Calculated properties

Task: estimate the PBEsol+DMFT result for Hf3FeRh2 [P4/mmm].
Answer: largest paramagnetic-state d-shell local moment at long times 0.619 μB, maximum short-time (τ = 0) d-shell moment 1.760 μB and QP mass enhancement 1.463